First-principles data

Crystal & Space group & Method & Remark & Result \\
\hline
YTiN & P4/nmm & DFT-PBEsol & - & incompressibility 140 GPa \\
HgZn3Se2Te2 & Cm & PET-OMAD-S (machine-learned potential) & without LO-TO splitting & maximum zone-center phonon frequency (no LO-TO splitting) 210 cm-1 \\